Calculated properties

| Formula | Space group | Case | Functional | Result |
|---|---|---|---|---|
| trigonal V2PdAgS4 | #164 | neutral Pd on the Ag site (Pd_{Ag}), 32-atom supercell | v2-sregTM | electronic DOS in a window of about ±0.4 eV centered on the Fermi energy 0.492 states/eV per atom |
| trigonal Pt5Se8Te2 | #156 | As-for-Se substitution (AsSe) (site 5 of 8), 1 out of 24 | HSE06+D3(BJ) | electronic DOS in a window of about ±0.4 eV centered on the Fermi energy 0.201 states/eV per atom |
| SbAsTe3 | C2/m | Si substituting for Sb, 1 in 6 | rVV10 | electronic DOS in a window of about ±0.4 eV centered on the Fermi energy 0.302 states/eV per atom |
| A15 Nb3In | - | Pb-for-In substitution (PbIn), 1 out of 8 | MS2 | electronic DOS in a window of about ±0.4 eV centered on the Fermi energy 1.268 states/eV per atom |
| hexagonal Mg3In | #194 | neutral In on the Mg site (InMg), 24-atom supercell | GGA-PBEsol | electronic DOS in a window of about ±0.4 eV centered on the Fermi energy 0.416 states/eV per atom |
| trigonal Sc3Cu3SiGe2 | #157 | - | r2SCAN+SOC | electronic DOS in a window of about ±0.4 eV centered on the Fermi energy 0.200 states/eV per atom |
| monoclinic YNiAu | #14 | - | r2SCAN+SOC | electronic DOS in a window of about ±0.4 eV centered on the Fermi energy 0.641 states/eV per atom |
| orthorhombic Zr3ZnN | #63 | neutral Zr vacancy (VZr) (15-fold site), 30-atom supercell | HISS | electronic DOS in a window of about ±0.4 eV centered on the Fermi energy 0.454 states/eV per atom |
| orthorhombic Ga4NPAs2 | #25 | Si-for-P substitution (SiP), 1 out of 4 | r2SCAN+SOC | electronic DOS in a window of about ±0.4 eV centered on the Fermi energy 0.148 states/eV per atom |
| trigonal NbMo3SSe7 | #156 | neutral Mo vacancy (VMo) (site 2 of 3), 36-atom supercell | r²SCAN | electronic DOS in a window of about ±0.4 eV centered on the Fermi energy 0.390 states/eV per atom |
| orthorhombic MgRuIn2 | #63 | Os-for-Ru substitution (OsRu), 1 out of 6 | GGA-PBEsol | electronic DOS in a window of about ±0.4 eV centered on the Fermi energy 0.451 states/eV per atom |
| WC-type zirconium monotelluride | - | Pb-for-Zr substitution (PbZr), 1 out of 18 | HSE | electronic DOS in a window of about ±0.4 eV centered on the Fermi energy 0.221 states/eV per atom |
| monoclinic La2YAg | #12 | neutral Ag self-interstitial (Ag_{i}), 32-atom supercell | r²SCAN | electronic DOS in a window of about ±0.4 eV centered on the Fermi energy 1.076 states/eV per atom |
| triclinic Sr6Ag6Zn15Ga | #1 | - | GGA-PBEsol | electronic DOS in a window of about ±0.4 eV centered on the Fermi energy 0.452 states/eV per atom |
| tetragonal Pt6PdAl | #123 | Co-for-Pd substitution (CoPd), 1 out of 4 | r²SCAN | electronic DOS in a window of about ±0.4 eV centered on the Fermi energy 0.846 states/eV per atom; spin polarization near the Fermi level -3.27 %; total magnetic moment per cell 3.304 μB; largest atomic spin magnetic moment 2.340 μB |
| tetragonal IrCoPt | #107 | - | r2SCAN+rVV10 | electronic DOS in a window of about ±0.4 eV centered on the Fermi energy 1.007 states/eV per atom; largest atomic spin magnetic moment 2.096 μB |